MgY$_2$Ni$_4$Si$_3$ [P$\bar{4}$m2]
functional: DFT (r2SCAN)
average DOS within approximately ±0.2 eV of the Fermi level: 0.609 states/eV per atom

C$_4$H$_{10}$N$_4$S$_2$ [P$\bar{1}$], P = 4 GPa
functional: r2SCAN+D3(BJ)
remark: doubtful: the cell isn't fully relaxed
cell volume per atom: 8.2 Å³/atom